Computed values

Formula & Symmetry & Case & Theory & Remark & Result \\
\hline
corundum (alumina) & - & carbon atom occupying an aluminum lattice site paired with an oxygen vacancy, net spin moment: 1 μB for charge 0, 2 μB for charge -1 & HSE06 + one-dimensional multiphonon theory & it has rearranged away from the named sites; one charge is never the lowest (negative U); the same atoms are lower as another defect; the carrier changes its orbital on the way; one vibration describes it poorly; from an extrapolated curve; such values missed their lab check badly, and real capture can be far faster & electron trapping cross-section at 300 K, direct multiphonon mechanism, trap charge 0 before capture 1e-14 cm²; electron trapping cross-section at 150 K, direct multiphonon mechanism, trap charge 0 before capture 1.2e-14 cm²; electron trapping cross-section at 450 K, direct multiphonon mechanism, trap charge 0 before capture 1.1e-14 cm²; direct multiphonon electron capture coefficient at 300 K for the defect in charge state 0 1.9e-07 cm³/s; E$_a$ of the electron capture cross section around 300 K, defect initially in charge state 0 0.00 eV \\
wurtzite gallium nitride & - & iron atom occupying a gallium lattice site paired with a nitrogen vacancy, net spin moment: 5 μB for charge +1, 4 μB for charge 0 & HSE06 + one-dimensional multiphonon theory & from an extrapolated curve; other routes probably dominate; such values missed their lab check badly, and real capture can be far faster & electron trapping cross-section at 300 K, direct multiphonon mechanism, trap charge +1 before capture 2e-20 cm²; electron trapping cross-section at 150 K, direct multiphonon mechanism, trap charge +1 before capture 8.7e-21 cm²; electron trapping cross-section at 450 K, direct multiphonon mechanism, trap charge +1 before capture 7.1e-20 cm²; direct multiphonon electron capture coefficient at 300 K for the defect in charge state +1 5.1e-13 cm³/s; E$_a$ of the electron capture cross section around 300 K, defect initially in charge state +1 0.06 eV \\
zinc blende indium phosphide & F$\bar{4}$3m, No. 216 & chromium atom occupying an indium lattice site, net spin moment: 2 μB for charge +1, 3 μB for charge 0 & HSE06 + one-dimensional multiphonon theory & may be a broken-symmetry spin state; such values missed their lab check badly, and real capture can be far faster & direct non-radiative multiphonon capture cross-section for holes at 300 K, defect initially in charge state 0 2.8e-14 cm²; direct non-radiative multiphonon capture cross-section for holes at 150 K, defect initially in charge state 0 4.8e-14 cm²; direct non-radiative multiphonon capture cross-section for holes at 450 K, defect initially in charge state 0 1.9e-14 cm²; hole trapping coefficient at 300 K via direct multiphonon emission, trap charge state 0 prior to capture 3.9e-07 cm³/s; apparent activation energy E$_σ$ for hole capture at charge 0, from the cross-section near 300 K -0.02 eV \\
rutile SnO2 & P42/mnm & Hg on Sn's site, net spin 1 μB at charge +1 and 2 μB at charge 0 & r2SCAN + one-dimensional multiphonon theory with HSE06 coupling & one charge would lose its carrier to a band; the carrier changes its orbital on the way; from an extrapolated curve; other routes probably dominate; such values missed their lab check badly, and real capture can be far faster & direct non-radiative multiphonon capture cross-section for holes at 300 K, defect initially in charge state 0 2.5e-21 cm² \\
rock salt magnesium oxide & - & nickel atom occupying a magnesium lattice site, net spin moment: 1 μB for charge +1, 2 μB for charge 0 & HSE06 + one-dimensional multiphonon theory & the carrier changes its orbital on the way; from an extrapolated curve; other routes probably dominate; such values missed their lab check badly, and real capture can be far faster & direct non-radiative multiphonon capture cross-section for holes at 300 K, defect initially in charge state 0 4.5e-19 cm²; direct non-radiative multiphonon capture cross-section for holes at 150 K, defect initially in charge state 0 6.4e-19 cm²; direct non-radiative multiphonon capture cross-section for holes at 450 K, defect initially in charge state 0 3.5e-19 cm²; hole trapping coefficient at 300 K via direct multiphonon emission, trap charge state 0 prior to capture 3.5e-12 cm³/s; apparent activation energy E$_σ$ for hole capture at charge 0, from the cross-section near 300 K -0.01 eV \\
β-Ga2O3 & C2/m & Ca on Ga's site next to a vacancy of O, on the O site with 3 Ga neighbours at a mean 1.91 Å and the Ga site with 6 O neighbours at a mean 2.00 Å, net spin 1 μB at charge 0 and 0 μB at charge -1, in a metastable form at charge -1 & HISS + one-dimensional multiphonon theory with HSE06 coupling & one charge is never the lowest (negative U); the host also self-traps holes; from an extrapolated curve; other routes probably dominate; such values missed their lab check badly, and real capture can be far faster & direct non-radiative multiphonon capture cross-section for holes at 300 K, defect initially in charge state -1 1.7e-24 cm² \\
rhombohedral lanthanum aluminate & R$\bar{3}$c, No. 167 & vanadium atom occupying an aluminum lattice site, net spin moment: 0 μB for charge +2, 1 μB for charge +1 & DD-r2SCAN + one-dimensional multiphonon theory with HSE06 coupling & depends on where the coupling is taken; such values missed their lab check badly, and real capture can be far faster & direct non-radiative multiphonon capture cross-section for holes at 300 K, defect initially in charge state +1 2.3e-21 cm² \\
anatase titanium dioxide & - & titanium vacancy, net spin moment: 1 μB for charge -3, 0 μB for charge -4 & HISS + one-dimensional multiphonon theory with HSE06 coupling & one charge is never the lowest (negative U); such values missed their lab check badly, and real capture can be far faster & electron trapping cross-section at 300 K, direct multiphonon mechanism, trap charge -3 before capture 2.5e-20 cm² \\
rutile germanium dioxide & - & technetium atom occupying a germanium lattice site, net spin moment: 2 μB for charge +1, 3 μB for charge 0 & r2SCAN + one-dimensional multiphonon theory with HSE06 coupling & other routes probably dominate; such values missed their lab check badly, and real capture can be far faster & electron trapping cross-section at 300 K, direct multiphonon mechanism, trap charge +1 before capture 2.8e-24 cm² \\
bixbyite indium oxide & Ia$\bar{3}$, No. 206 & gold atom occupying an indium lattice site, indium site having 6 oxygen neighbours, mean distance 2.18 Å, excess of spin-up over spin-down worth 0 μB at charge +2 and 1 μB at charge +1 & HSE06 + one-dimensional multiphonon theory & one charge is never the lowest (negative U); the carrier changes its orbital on the way; from an extrapolated curve; other routes probably dominate; such values missed their lab check badly, and real capture can be far faster & electron trapping cross-section at 300 K, direct multiphonon mechanism, trap charge +2 before capture 7.9e-15 cm²; electron trapping cross-section at 150 K, direct multiphonon mechanism, trap charge +2 before capture 1.8e-14 cm²; electron trapping cross-section at 450 K, direct multiphonon mechanism, trap charge +2 before capture 4.7e-15 cm²; direct multiphonon electron capture coefficient at 300 K for the defect in charge state +2 2e-07 cm³/s; E$_a$ of the electron capture cross section around 300 K, defect initially in charge state +2 -0.03 eV \\
c-silicon & - & substitutional gallium atom paired with a substitutional selenium atom, net spin moment: 0 μB for charge +1, 1 μB for charge 0 & r2SCAN + one-dimensional multiphonon theory with HSE06 coupling & depends on the cell's size; from an extrapolated curve; other routes probably dominate; such values missed their lab check badly, and real capture can be far faster & electron trapping cross-section at 300 K, direct multiphonon mechanism, trap charge +1 before capture 4.7e-15 cm² \\
wurtzite aluminum nitride & P6$_3$mc, No. 186 & chromium atom occupying an aluminum lattice site, net spin moment: 2 μB for charge +1, 3 μB for charge 0 & HISS + one-dimensional multiphonon theory with HSE06 coupling & other routes probably dominate; such values missed their lab check badly, and real capture can be far faster & direct non-radiative multiphonon capture cross-section for holes at 300 K, defect initially in charge state 0 2.3e-23 cm² \\
4H-silicon carbide & - & arsenic atom occupying a silicon lattice site paired with a silicon vacancy, hk configuration on the Si sublattice, M = 1 μB (q = -2) and 0 μB (q = -3), metastable geometry in the -2 charge state & DD-r2SCAN + one-dimensional multiphonon theory with HSE06 coupling & such values missed their lab check badly, and real capture can be far faster & electron trapping cross-section at 300 K, direct multiphonon mechanism, trap charge -2 before capture 2.4e-20 cm² \\
wurtzite zinc oxide & - & copper atom occupying a zinc lattice site paired with an oxygen vacancy, net spin moment: 0 μB for charge +1, 1 μB for charge 0 & HISS + one-dimensional multiphonon theory with HSE06 coupling & a lower electronic state was found; one charge is never the lowest (negative U); one vibration describes it poorly; the carrier changes its orbital on the way; from an extrapolated curve; other routes probably dominate; such values missed their lab check badly, and real capture can be far faster & electron trapping cross-section at 300 K, direct multiphonon mechanism, trap charge +1 before capture 3.7e-22 cm² \\
β-silicon nitride & P6$_3$/m, No. 176 & carbon atom occupying a silicon lattice site paired with a hafnium atom occupying a silicon lattice site, net spin moment: 1 μB for charge -1, 0 μB for charge -2 & r2SCAN + one-dimensional multiphonon theory with HSE06 coupling & it has rearranged away from the named sites; one vibration describes it poorly; from an extrapolated curve; other routes probably dominate; near or past the s-wave limit, so it only shows fast capture; such values missed their lab check badly, and real capture can be far faster & direct non-radiative multiphonon capture cross-section for holes at 300 K, defect initially in charge state -2 2.4e-13 cm² \\
InGaZnO4 & P2/m & Si on Ga's site next to a vacancy of Ga, with its cations ordered, net spin 1 μB at charge -1 and 0 μB at charge -2, in a metastable form at charge -1 & r2SCAN + one-dimensional multiphonon theory with HSE06 coupling & one charge is never the lowest (negative U); such values missed their lab check badly, and real capture can be far faster & electron trapping cross-section at 300 K, direct multiphonon mechanism, trap charge -1 before capture 5.6e-19 cm² \\
zircon-type hafnium silicate & - & tin atom occupying a hafnium lattice site, net spin moment: 1 μB for charge -1, 0 μB for charge -2 & DD-r2SCAN + one-dimensional multiphonon theory with HSE06 coupling & one charge is never the lowest (negative U); the repulsion is overstated; such values missed their lab check badly, and real capture can be far faster & electron trapping cross-section at 300 K, direct multiphonon mechanism, trap charge -1 before capture 1.3e-22 cm² \\
ZB gallium arsenide & - & arsenic vacancy paired with hydrogen at an interstitial site, net spin moment: 1 μB for charge -1, 0 μB for charge -2 & HSE06 + one-dimensional multiphonon theory & one charge is never the lowest (negative U); the same atoms are lower as another defect; one vibration describes it poorly; such values missed their lab check badly, and real capture can be far faster & electron trapping cross-section at 300 K, direct multiphonon mechanism, trap charge -1 before capture 1.7e-18 cm²; electron trapping cross-section at 150 K, direct multiphonon mechanism, trap charge -1 before capture 1.3e-20 cm²; electron trapping cross-section at 450 K, direct multiphonon mechanism, trap charge -1 before capture 7.7e-18 cm²; direct multiphonon electron capture coefficient at 300 K for the defect in charge state -1 7.9e-11 cm³/s; E$_a$ of the electron capture cross section around 300 K, defect initially in charge state -1 0.12 eV \\